DFT results

- amorphous InGaZnO₄ quenched at 270 K/ps, O atom (bonded to 2 Ga and 1 Zn at 1.81 to 1.94 Å), quenched, defect-free, sample ID 6: r2SCAN with semicore states (remark: such values missed their lab check; a learned potential made the glass) electric quadrupole coupling constant C_Q of the O-17 nucleus 4.19 MHz